Calculations on an O dangling bond on an O with a single Si neighbor near the interface of amorphous SiO₂ on single-layer MoS₂ (depth in a-SiO₂ = 1.1 Å, relative to interface 1) with HSE06+D3(BJ) (remark: one site in one model; shallow levels aren't counted; includes a wider rearrangement of the stack; a charge that is stable in HSE06 wasn't tried in r2SCAN; the defect moves or rebonds away from this site) yield a most stable charge state for EF at the valence band maximum of monolayer MoS₂ of 1 e and a lowest-energy charge state when the Fermi level is at the conduction band edge of the MoS₂ monolayer of -1 e. With HISS, we obtain for sulfur on the oxygen site near the a-HfO₂/1L-MoS₂ interface (interface 2, depth 1.4 Å into a-HfO₂, 4 hafnium neighbors) (remark: one site in one model; shallow levels aren't counted; includes a wider rearrangement of the stack) a most stable charge state for EF at the valence band maximum of monolayer MoS₂ of 2 e and a lowest-energy charge state when the Fermi level is at the conduction band edge of the MoS₂ monolayer of 0.00 e.